DFT results

With ωB97M-V/C-PCM//B3LYP-D4, we obtain for Si-O scission by HF(aq) in Si(OH)3-OGa(OH)2(H2O) (Ga silicate cluster) (3 additional explicit water molecules, 1 M etchant, associative mechanism) (remark: this method missed its lab check; includes the metal's uptake of water; the metal may hold too few waters; forms with a further bridge, which can be much lower, were left out) a Gibbs energy of the reactant complex relative to the separated reactants (25 °C) of -1.5 kJ/mol, a Gibbs energy of the first transition state relative to the separated reactants (Si-F forms, 25 °C) of 25.7 kJ/mol, a Gibbs energy of the first intermediate relative to the separated reactants (adduct, 25 °C) of 22.6 kJ/mol, a Gibbs energy of the second transition state relative to the separated reactants (2 H transfers, 25 °C) of 44.2 kJ/mol, a Gibbs energy of the second intermediate relative to the separated reactants (adduct, 25 °C) of -4.5 kJ/mol and a Gibbs energy of the third transition state relative to the separated reactants (Si-O breaks, 25 °C) of 9.7 kJ/mol. With LC-ωPBE-D3(BJ)/SMD//B3LYP-D4, we obtain for Si-C bond breaking by aqueous F⁻ etchant on SiC or SiCO (both represented by the Si(CH2SiH3)(OH)2-CH2SiH3 cluster) (3 additional explicit water molecules, 1 M etchant, associative mechanism) (remark: this method missed its lab check) a Gibbs energy of the reactant complex relative to the separated reactants (25 °C) of 24.6 kJ/mol, a Gibbs energy of the first transition state relative to the separated reactants (Si-F forms, 25 °C) of 57.6 kJ/mol, a Gibbs energy of the intermediate relative to the separated reactants (adduct, 25 °C) of 58.0 kJ/mol, a Gibbs energy of the second transition state relative to the separated reactants (Si-C breaks and H transfer, 25 °C) of 162.4 kJ/mol and a Gibbs energy of the product complex relative to the separated reactants (25 °C) of -41.1 kJ/mol. With PBE0-D3(BJ)/SMD//B3LYP-D4, we obtain for aqueous-phase scission of the germanium–silicon bond in GeH(GeH3)(SiH3)-SiH3 (a molecular model for SiGe) by the HF2⁻ ion (extra explicit H2O: 3, etchant: 1 mol/L, pathway: direct, no adduct) (remark: this method missed its lab check) a Gibbs energy of the reactant complex relative to the separated reactants (25 °C) of 29.0 kJ/mol, a Gibbs energy of the transition state relative to the separated reactants (Si-F forms, Ge-F forms, Ge-Si breaks and H transfer, 25 °C) of 179.5 kJ/mol and a Gibbs energy of the product complex relative to the separated reactants (25 °C) of 55.7 kJ/mol. With r2SCAN-D4/SMD//B3LYP-D4, we obtain for the aqueous cleavage of the Si-F bond of Si(OSiH3)2(OH)-F (a cluster model of fluorinated SiO2) by OH⁻ (3 additional explicit water molecules, 1 M etchant, associative mechanism) (remark: this method missed its lab check) a Gibbs energy of the reactant complex relative to the separated reactants (25 °C) of -30.4 kJ/mol, a Gibbs energy of the first transition state relative to the separated reactants (Si-O forms and 2 H transfers, 25 °C) of 26.6 kJ/mol, a Gibbs energy of the intermediate relative to the separated reactants (adduct, 25 °C) of -23.2 kJ/mol, a Gibbs energy of the second transition state relative to the separated reactants (Si-F breaks, 25 °C) of -16.2 kJ/mol and a Gibbs energy of the product complex relative to the separated reactants (25 °C) of -38.9 kJ/mol. Calculations on the aqueous oxidation of the Si-H bond of SiH-H on an edge of a ten-atom cage cut from silicon and capped with H, as on a (100) face (a cluster model of silicon) by HO2⁻ (stepwise oxidation mechanism, 3 additional explicit waters, etchant concentration 1 mol/L) with LC-ωPBE-D3(BJ)/SMD//B3LYP-D4 (remark: this method missed its lab check) yield a Gibbs energy of the reactant complex relative to the separated reactants (25 °C) of 31.5 kJ/mol, a Gibbs energy of the first transition state relative to the separated reactants (Si-O forms, 25 °C) of 40.7 kJ/mol, a Gibbs energy of the intermediate relative to the separated reactants (adduct, 25 °C) of 27.8 kJ/mol, a Gibbs energy of the second transition state relative to the separated reactants (H-O forms, Si-H breaks, O-O breaks and H transfer, 25 °C) of 100.2 kJ/mol and a Gibbs energy of the product complex relative to the separated reactants (25 °C) of -409.8 kJ/mol. Calculations on H3PO4-mediated Al–O bond scission in the Al2O3 model cluster Al(OH)F(H2O)-OAl(OH)2(H2O) in water (extra explicit waters: 3, etchant: 1 M, path: new group binds to the metal first) with ωB97M-V/SMD//B3LYP-D4 (remark: this method missed its lab check; includes the metal's uptake of water; the metal may hold too few waters; forms with a further bridge, which can be much lower, were left out) yield a Gibbs energy of the reactant complex relative to the separated reactants (25 °C) of -17.7 kJ/mol, a Gibbs energy of the first transition state relative to the separated reactants (Al-O forms, 25 °C) of 1.9 kJ/mol, a Gibbs energy of the intermediate relative to the separated reactants (with the bond whole and a new group other than water on the metal, 25 °C) of -62.4 kJ/mol, a Gibbs energy of the second transition state relative to the separated reactants (Al-O breaks and H transfer, 25 °C) of -16.3 kJ/mol and a Gibbs energy of the product complex relative to the separated reactants (25 °C) of -30.0 kJ/mol. Calculations on the Si-O bond-breaking step in wet etching of low-k OSG (modeled by the Si(CH3)3-OSiH3 cluster) by H3PO4 plus H3O⁺ in water (explicit solvation by 3 extra waters, 1 molar etchant in preassociated form, direct channel, not via an adduct) with LC-ωPBE-D3(BJ)/SMD//B3LYP-D4 (remark: this method missed its lab check) yield a Gibbs energy of the reactant complex relative to the separated reactants (25 °C) of 19.6 kJ/mol, a Gibbs energy of the transition state relative to the separated reactants (Si-O forms, Si-O breaks and 2 H transfers, 25 °C) of 85.1 kJ/mol and a Gibbs energy of the product complex relative to the separated reactants (25 °C) of 15.1 kJ/mol. With r2SCAN-D4/SMD//B3LYP-D4, we obtain for the H3PO4-aided reaction of Si(OH)3-NH2 (SiN cluster model) with liquid water to break the Si-N bond (3 additional explicit water molecules, 1 M etchant, associative mechanism) (remark: this method missed its lab check) a Gibbs energy of the reactant complex relative to the separated reactants (25 °C) of -23.8 kJ/mol, a Gibbs energy of the first transition state relative to the separated reactants (Si-O forms, 25 °C) of 11.6 kJ/mol, a Gibbs energy of the first intermediate relative to the separated reactants (adduct, 25 °C) of -10.0 kJ/mol, a Gibbs energy of the second intermediate relative to the separated reactants (adduct, 25 °C) of -16.2 kJ/mol, a Gibbs energy of the third transition state relative to the separated reactants (Si-N breaks, 25 °C) of -3.3 kJ/mol and a Gibbs energy of the product complex relative to the separated reactants (25 °C) of -78.2 kJ/mol. With r2SCAN-D4/SMD//B3LYP-D4, we obtain for the aqueous cleavage of the Si-O bond of Si(OSi(OH)3)F2-OSi(OH)3 (a cluster model of SiO2) by H3PO4 (3 additional explicit water molecules, 1 M etchant, associative mechanism) (remark: this method missed its lab check) a Gibbs energy of the reactant complex relative to the separated reactants (25 °C) of 0.4 kJ/mol, a Gibbs energy of the intermediate relative to the separated reactants (adduct, 25 °C) of 11.9 kJ/mol, a Gibbs energy of the second transition state relative to the separated reactants (Si-O breaks and 2 H transfers, 25 °C) of 35.4 kJ/mol and a Gibbs energy of the product complex relative to the separated reactants (25 °C) of 19.8 kJ/mol. With PBE0-D3(BJ)/SMD//B3LYP-D4, we obtain for Si–O bond cleavage in Si(OSiH3)(OH)2-OSiH3 (a cluster model of SiO2) by H3PO4 together with H3O⁺ in aqueous solution (3 additional explicit water molecules, 1 M preassociated etchant, associative pathway) (remark: this method missed its lab check) a Gibbs energy of the reactant complex relative to the separated reactants (25 °C) of 12.8 kJ/mol, a Gibbs energy of the first transition state relative to the separated reactants (Si-O forms, 25 °C) of 63.3 kJ/mol, a Gibbs energy of the first intermediate relative to the separated reactants (adduct, 25 °C) of 51.0 kJ/mol, a Gibbs energy of the second transition state relative to the separated reactants (H transfer, 25 °C) of 58.5 kJ/mol, a Gibbs energy of the second intermediate relative to the separated reactants (adduct, 25 °C) of 61.0 kJ/mol and a Gibbs energy of the product complex relative to the separated reactants (25 °C) of 28.2 kJ/mol. With ωB97M-V/C-PCM//B3LYP-D4, we obtain for the aqueous cleavage of the Si-O bond of Si(OH)-O at a bridgehead of the cage Si(OSiH2O)3SiH (a cluster model of SiO2) by HF with H3O⁺ (3 additional explicit water molecules, 1 M preassociated etchant, associative pathway) (remark: this method missed its lab check) a Gibbs energy of the reactant complex relative to the separated reactants (25 °C) of 33.4 kJ/mol, a Gibbs energy of the first transition state relative to the separated reactants (Si-F forms and H transfer, 25 °C) of 81.8 kJ/mol, a Gibbs energy of the intermediate relative to the separated reactants (adduct, 25 °C) of 67.4 kJ/mol, a Gibbs energy of the second transition state relative to the separated reactants (Si-O breaks and H transfer, 25 °C) of 66.1 kJ/mol and a Gibbs energy of the product complex relative to the separated reactants (25 °C) of 4.1 kJ/mol. With ωB97M-V/C-PCM//B3LYP-D4, we obtain for the H3PO4-aided reaction of Si(NHSiH3)2(OH)-NHSiH3 (SiN cluster model) with liquid water to break the Si-N bond (3 additional explicit water molecules, 1 M etchant, associative mechanism) (remark: this method missed its lab check) a Gibbs energy of the reactant complex relative to the separated reactants (25 °C) of 40.8 kJ/mol, a Gibbs energy of the first transition state relative to the separated reactants (Si-O forms, 25 °C) of 48.4 kJ/mol, a Gibbs energy of the first intermediate relative to the separated reactants (adduct, 25 °C) of 32.6 kJ/mol, a Gibbs energy of the second transition state relative to the separated reactants (H transfer, 25 °C) of 43.9 kJ/mol, a Gibbs energy of the second intermediate relative to the separated reactants (adduct, 25 °C) of 18.2 kJ/mol and a Gibbs energy of the third transition state relative to the separated reactants (Si-O forms, 25 °C) of 65.9 kJ/mol. Calculations on the aqueous cleavage of the Al-N bond of Al(OH)2(H2O)-NHAl(OH)2(H2O) (a cluster model of AlN) by NH2OH (by its O) (extra explicit waters: 3, etchant: 1 M, path: new group binds to the metal first) with PBE0-D3(BJ)/SMD//B3LYP-D4 (remark: this method missed its lab check; includes the metal's uptake of water; the metal may hold too few waters; forms with a further bridge, which can be much lower, were left out) yield a Gibbs energy of the reactant complex relative to the separated reactants (25 °C) of -25.7 kJ/mol, a Gibbs energy of the first transition state relative to the separated reactants (Al-O forms and H transfer, 25 °C) of 21.0 kJ/mol, a Gibbs energy of the intermediate relative to the separated reactants (with the bond whole and a new group other than water on the metal, 25 °C) of -10.7 kJ/mol, a Gibbs energy of the second transition state relative to the separated reactants (Al-N breaks, 25 °C) of 36.1 kJ/mol and a Gibbs energy of the product complex relative to the separated reactants (25 °C) of -56.1 kJ/mol. With PBE0-D3(BJ)/SMD//B3LYP-D4, we obtain for Ge–Si bond cleavage in GeH(OH)2-SiH3 (a cluster model of SiGe) by F⁻ in aqueous solution (3 additional explicit water molecules, 1 M etchant, associative mechanism) (remark: this method missed its lab check) a Gibbs energy of the reactant complex relative to the separated reactants (25 °C) of 19.1 kJ/mol, a Gibbs energy of the first transition state relative to the separated reactants (Ge-F forms, 25 °C) of 44.3 kJ/mol, a Gibbs energy of the first intermediate relative to the separated reactants (adduct, 25 °C) of 35.4 kJ/mol, a Gibbs energy of the second transition state relative to the separated reactants (Ge-Si breaks, 25 °C) of 128.9 kJ/mol, a Gibbs energy of the second intermediate relative to the separated reactants (with the bond broken and a new group on the center, 25 °C) of 119.7 kJ/mol and a Gibbs energy of the third transition state relative to the separated reactants (H transfer, 25 °C) of 123.7 kJ/mol. With LC-ωPBE-D3(BJ)/SMD//B3LYP-D4, we obtain for aqueous Zr–N bond cleavage by HF and H3O⁺ in the ZrF3-NHZr(OH)3 cluster model of an oxidized zirconium nitride surface (3 additional explicit water molecules, 1 M preassociated etchant, incoming ligand binds to the metal first) (remark: this method missed its lab check; includes the metal's uptake of water; the metal may hold too few waters; forms with a further bridge, which can be much lower, were left out) a Gibbs energy of the reactant complex relative to the separated reactants (25 °C) of -205.3 kJ/mol, a Gibbs energy of the first transition state relative to the separated reactants (Zr-F forms, 25 °C) of -174.4 kJ/mol, a Gibbs energy of the intermediate relative to the separated reactants (with the bond whole and a new group other than water on the metal, 25 °C) of -241.3 kJ/mol, a Gibbs energy of the second transition state relative to the separated reactants (Zr-N breaks and H transfer, 25 °C) of -174.9 kJ/mol and a Gibbs energy of the product complex relative to the separated reactants (25 °C) of -279.6 kJ/mol. Calculations on HF2⁻-induced rupture of the Si–C bond of SiF3-CH2SiH3 (a molecular model of SiC or SiCO) in aqueous media (3 additional explicit water molecules, 1 M etchant, associative mechanism) with ωB97M-V/SMD//B3LYP-D4 (remark: this method missed its lab check) yield a Gibbs energy of the reactant complex relative to the separated reactants (25 °C) of 25.5 kJ/mol, a Gibbs energy of the first transition state relative to the separated reactants (Si-F forms, 25 °C) of 29.2 kJ/mol, a Gibbs energy of the first intermediate relative to the separated reactants (adduct, 25 °C) of 0.1 kJ/mol, a Gibbs energy of the second transition state relative to the separated reactants (Si-F forms and H transfer, 25 °C) of 24.8 kJ/mol, a Gibbs energy of the second intermediate relative to the separated reactants (adduct, 25 °C) of 18.0 kJ/mol and a Gibbs energy of the third transition state relative to the separated reactants (Si-C breaks and 3 H transfers, 25 °C) of 102.5 kJ/mol. With r2SCAN-D4/SMD//B3LYP-D4, we obtain for the aqueous oxidation of the Si-H bond of SiH(SiH3)2-H (a cluster model of silicon) by H2O2 with H3O⁺ (3 extra waters included explicitly, relative to the preassociated etchant at 1 M, single-step oxidation path) (remark: this method missed its lab check) a Gibbs energy of the reactant complex relative to the separated reactants (25 °C) of 22.7 kJ/mol, a Gibbs energy of the transition state relative to the separated reactants (Si-O forms, H-O forms, Si-H breaks, O-O breaks and 2 H transfers, 25 °C) of 86.8 kJ/mol and a Gibbs energy of the product complex relative to the separated reactants (25 °C) of -391.2 kJ/mol. With r2SCAN-D4/SMD//B3LYP-D4, we obtain for the aqueous silicon nitride etch step in which water breaks the Si-N bond of the model cluster SiF3-NHSiH3 with the help of F⁻ (3 additional explicit water molecules, 1 M etchant, associative mechanism) (remark: this method missed its lab check) a Gibbs energy of the reactant complex relative to the separated reactants (25 °C) of 13.0 kJ/mol, a Gibbs energy of the first transition state relative to the separated reactants (Si-F forms, 25 °C) of 17.9 kJ/mol, a Gibbs energy of the first intermediate relative to the separated reactants (adduct, 25 °C) of -36.2 kJ/mol, a Gibbs energy of the second transition state relative to the separated reactants (Si-O forms, 25 °C) of -4.3 kJ/mol, a Gibbs energy of the second intermediate relative to the separated reactants (adduct, 25 °C) of -11.7 kJ/mol and a Gibbs energy of the third transition state relative to the separated reactants (2 H transfers, 25 °C) of -7.0 kJ/mol. With LC-ωPBE-D3(BJ)/SMD//B3LYP-D4, we obtain for the aqueous cleavage of the Si-N bond of Si(NHSiH3)2F-NHSiH3 (a cluster model of silicon nitride) by OH⁻ with N(CH3)4⁺ (3 further explicit waters, etchant at 1 mol/L, its parts already together, associative path) (remark: this method missed its lab check) a Gibbs energy of the reactant complex relative to the separated reactants (25 °C) of 21.8 kJ/mol, a Gibbs energy of the first transition state relative to the separated reactants (Si-O forms, 25 °C) of 39.9 kJ/mol, a Gibbs energy of the first intermediate relative to the separated reactants (adduct, 25 °C) of -16.4 kJ/mol, a Gibbs energy of the second intermediate relative to the separated reactants (adduct, 25 °C) of 12.5 kJ/mol, a Gibbs energy of the third transition state relative to the separated reactants (Si-N breaks and H transfer, 25 °C) of 19.6 kJ/mol and a Gibbs energy of the product complex relative to the separated reactants (25 °C) of -32.2 kJ/mol. With PBE0-D3(BJ)/SMD//B3LYP-D4, we obtain for the aqueous cleavage of the Ge-Ge bond of Ge(GeH3)3-GeH3 (a cluster model of germanium) by F⁻ (3 further explicit waters, etchant at 1 mol/L, direct path with no adduct) (remark: this method missed its lab check) a Gibbs energy of the reactant complex relative to the separated reactants (25 °C) of 33.1 kJ/mol, a Gibbs energy of the intermediate relative to the separated reactants (with the bond broken and a new group on the center, 25 °C) of 154.2 kJ/mol, a Gibbs energy of the second transition state relative to the separated reactants (Ge-O forms and H transfer, 25 °C) of 178.3 kJ/mol and a Gibbs energy of the product complex relative to the separated reactants (25 °C) of 105.5 kJ/mol. With ωB97M-V/SMD//B3LYP-D4, we obtain for the reaction WO2(OH)-OWO2OH + CH3COOH (aq, W-O cleavage, WO3 cluster model) (extra explicit waters: 3, etchant: 1 M, path: new group binds to the metal first) (remark: this method missed its lab check; includes the metal's uptake of water; the metal may hold too few waters; forms with a further bridge, which can be much lower, were left out) a Gibbs energy of the reactant complex relative to the separated reactants (25 °C) of -33.5 kJ/mol, a Gibbs energy of the first transition state relative to the separated reactants (W-O forms, 25 °C) of 5.5 kJ/mol, a Gibbs energy of the first intermediate relative to the separated reactants (with the bond whole and a new group other than water on the metal, 25 °C) of -26.5 kJ/mol, a Gibbs energy of the second transition state relative to the separated reactants (H transfer, 25 °C) of -4.9 kJ/mol, a Gibbs energy of the second intermediate relative to the separated reactants (with the bond whole and a new group other than water on the metal, 25 °C) of -7.0 kJ/mol and a Gibbs energy of the product complex relative to the separated reactants (25 °C) of 12.8 kJ/mol. With ωB97M-V/C-PCM//B3LYP-D4, we obtain for the aqueous cleavage of the Si-O bond of SiF3-OSiH3 (a cluster model of SiO2) by F⁻ with NH4⁺ (3 further explicit waters, etchant at 1 mol/L, its parts already together, associative path) (remark: this method missed its lab check) a Gibbs energy of the reactant complex relative to the separated reactants (25 °C) of 35.1 kJ/mol, a Gibbs energy of the first intermediate relative to the separated reactants (adduct, 25 °C) of -24.6 kJ/mol, a Gibbs energy of the second transition state relative to the separated reactants (Si-O forms, 25 °C) of -11.3 kJ/mol, a Gibbs energy of the second intermediate relative to the separated reactants (adduct, 25 °C) of -23.5 kJ/mol, a Gibbs energy of the third transition state relative to the separated reactants (3 H transfers, 25 °C) of 14.4 kJ/mol and a Gibbs energy of the third intermediate relative to the separated reactants (adduct, 25 °C) of -4.5 kJ/mol. With LC-ωPBE-D3(BJ)/SMD//B3LYP-D4, we obtain for the aqueous cleavage of the Hf-O bond of Hf(OH)3-OZr(OH)3 (a cluster model of doped or mixed HfO2) by OH⁻ (3 more waters included explicitly, 1 mol dm⁻³ etchant, proceeds by hydrolysis) (remark: this method missed its lab check; includes the metal's uptake of water; the metal may hold too few waters; forms with a further bridge, which can be much lower, were left out) a Gibbs energy of the reactant complex relative to the separated reactants (25 °C) of -101.8 kJ/mol, a Gibbs energy of the transition state relative to the separated reactants (Hf-O breaks, 25 °C) of -49.3 kJ/mol and a Gibbs energy of the product complex relative to the separated reactants (25 °C) of -76.9 kJ/mol. With ωB97M-V/SMD//B3LYP-D4, we obtain for the aqueous cleavage of the In-P bond of In(OH)2(H2O)-PH2 (a cluster model of InP) by water (no further explicit waters, etchant at 1 mol/L, hydrolysis) (remark: this method missed its lab check; includes the metal's uptake of water; the metal may hold too few waters) a Gibbs energy of the reactant complex relative to the separated reactants (25 °C) of 5.1 kJ/mol, a Gibbs energy of the transition state relative to the separated reactants (In-O forms, In-P breaks and H transfer, 25 °C) of 133.2 kJ/mol and a Gibbs energy of the product complex relative to the separated reactants (25 °C) of 47.1 kJ/mol. With ωB97M-V/C-PCM//B3LYP-D4, we obtain for the aqueous cleavage of the Y-O bond of Y(OH)F(H2O)-OY(OH)2(H2O) (a cluster model of Y2O3) by HF2⁻ (3 further explicit waters, etchant at 1 mol/L, a path on which the metal first binds the new group) (remark: this method missed its lab check; includes the metal's uptake of water; the metal may hold too few waters; forms with a further bridge, which can be much lower, were left out) a Gibbs energy of the reactant complex relative to the separated reactants (25 °C) of -137.3 kJ/mol, a Gibbs energy of the first transition state relative to the separated reactants (Y-F forms, 25 °C) of -117.5 kJ/mol, a Gibbs energy of the first intermediate relative to the separated reactants (with the bond whole and a new group other than water on the metal, 25 °C) of -172.5 kJ/mol, a Gibbs energy of the second transition state relative to the separated reactants (Y-F forms, 25 °C) of -126.1 kJ/mol, a Gibbs energy of the second intermediate relative to the separated reactants (with the bond whole and a new group other than water on the metal, 25 °C) of -194.0 kJ/mol and a Gibbs energy of the product complex relative to the separated reactants (25 °C) of -124.0 kJ/mol. With PBE0-D3(BJ)/SMD//B3LYP-D4, we obtain for the aqueous oxidation of the Si-Si bond of SiH2-SiH2 in the ring SiH2(SiH2)5 (a cluster model of amorphous silicon) by HO2⁻ (stepwise oxidation mechanism, 3 additional explicit waters, etchant concentration 1 mol/L) (remark: this method missed its lab check) a Gibbs energy of the reactant complex relative to the separated reactants (25 °C) of 35.5 kJ/mol, a Gibbs energy of the first transition state relative to the separated reactants (Si-O forms, 25 °C) of 38.2 kJ/mol, a Gibbs energy of the intermediate relative to the separated reactants (adduct, 25 °C) of 18.3 kJ/mol, a Gibbs energy of the second transition state relative to the separated reactants (Si-O forms, Si-Si breaks, O-O breaks and H transfer, 25 °C) of 43.6 kJ/mol and a Gibbs energy of the product complex relative to the separated reactants (25 °C) of -458.6 kJ/mol. Calculations on the aqueous cleavage of the Si-P bond of SiH2(OH)-PH2 (a cluster model of phosphorus-doped silicon) by HF2⁻ (3 additional explicit water molecules, 1 M etchant, associative mechanism) with DLPNO-CCSD(T)/CBS//B3LYP-D4 plus ωB97M-V/SMD solvation (remark: this method missed its lab check) yield a Gibbs energy of the reactant complex relative to the separated reactants (25 °C) of 19.3 kJ/mol, a Gibbs energy of the intermediate relative to the separated reactants (adduct, 25 °C) of 33.2 kJ/mol, a Gibbs energy of the second transition state relative to the separated reactants (Si-P breaks and H transfer, 25 °C) of 41.5 kJ/mol and a Gibbs energy of the product complex relative to the separated reactants (25 °C) of -82.3 kJ/mol. Calculations on the aqueous cleavage of the Si-O bond of Si(CH3)3-OSi(OH)3 (a cluster model of a silylated oxide or low-k film) by water (helped by NH4⁺) (extra explicit H2O: 3, etchant: 1 mol/L, pathway: direct, no adduct) with LC-ωPBE-D3(BJ)/SMD//B3LYP-D4 (remark: this method missed its lab check) yield a Gibbs energy of the reactant complex relative to the separated reactants (25 °C) of 21.9 kJ/mol, a Gibbs energy of the transition state relative to the separated reactants (Si-O forms, Si-O breaks and 2 H transfers, 25 °C) of 130.7 kJ/mol and a Gibbs energy of the product complex relative to the separated reactants (25 °C) of 36.7 kJ/mol. Calculations on Si-Si scission by HF(aq) (Si model cluster: SiH2(SiH3)-SiH3) (extra explicit H2O: 3, etchant: 1 mol/L, pathway: direct, no adduct) with ωB97M-V/SMD//B3LYP-D4 (remark: this method missed its lab check) yield a Gibbs energy of the reactant complex relative to the separated reactants (25 °C) of 28.6 kJ/mol, a Gibbs energy of the transition state relative to the separated reactants (Si-F forms, Si-Si breaks and 3 H transfers, 25 °C) of 103.8 kJ/mol and a Gibbs energy of the product complex relative to the separated reactants (25 °C) of -52.4 kJ/mol. Calculations on the SiF3-NHSiH3 + N(CH3)4⁺/OH⁻ reaction in water (Si–N cleavage, silicon nitride cluster model) (3 additional explicit water molecules, 1 M preassociated etchant, associative pathway) with ωB97M-V/C-PCM//B3LYP-D4 (remark: this method missed its lab check) yield a Gibbs energy of the reactant complex relative to the separated reactants (25 °C) of -4.1 kJ/mol, a Gibbs energy of the first transition state relative to the separated reactants (Si-O forms and H transfer, 25 °C) of 13.0 kJ/mol, a Gibbs energy of the first intermediate relative to the separated reactants (adduct, 25 °C) of -91.6 kJ/mol, a Gibbs energy of the second transition state relative to the separated reactants (H transfer, 25 °C) of -25.7 kJ/mol, a Gibbs energy of the second intermediate relative to the separated reactants (adduct, 25 °C) of -34.1 kJ/mol and a Gibbs energy of the third intermediate relative to the separated reactants (adduct, 25 °C) of -45.7 kJ/mol. Calculations on SiH2(GeH3)–GeH3 + H2O (aqueous Si–Ge cleavage assisted by HF, SiGe cluster model) (extra explicit H2O: 3, etchant: 1 mol/L, pathway: direct, no adduct) with ωB97M-V/C-PCM//B3LYP-D4 (remark: this method missed its lab check) yield a Gibbs energy of the reactant complex relative to the separated reactants (25 °C) of 41.4 kJ/mol, a Gibbs energy of the first transition state relative to the separated reactants (Si-O forms, Si-Ge breaks and H transfer, 25 °C) of 136.2 kJ/mol, a Gibbs energy of the intermediate relative to the separated reactants (with the bond broken and a new group on the center, 25 °C) of 128.9 kJ/mol, a Gibbs energy of the second transition state relative to the separated reactants (4 H transfers, 25 °C) of 128.1 kJ/mol and a Gibbs energy of the product complex relative to the separated reactants (25 °C) of -15.5 kJ/mol. Calculations on the aqueous cleavage of the B-O bond of [B(OH)F2-OSiH3]⁻ (a cluster model of borosilicate glass) by F⁻ (3 additional explicit water molecules, 1 M etchant, dissociative pathway) with LC-ωPBE-D3(BJ)/SMD//B3LYP-D4 (remark: this method missed its lab check; continuum solvation is poor at so high a charge) yield a Gibbs energy of the reactant complex relative to the separated reactants (25 °C) of 46.7 kJ/mol, a Gibbs energy of the intermediate relative to the separated reactants (with the bond broken and nothing in its place, 25 °C) of 138.6 kJ/mol and a Gibbs energy of the product complex relative to the separated reactants (25 °C) of 52.6 kJ/mol.